TiVO4 (I41md, No. 109), +1% uniaxial strain along [100] | MGGAC | magnetic moment: 0.17 Bohr magnetons per atom
In6BAs7 (R3m, No. 160) | MACE-MPA-0 (machine-learned potential) | softest optical mode frequency at q = 0 (negative if unstable): 21.64 cm^-1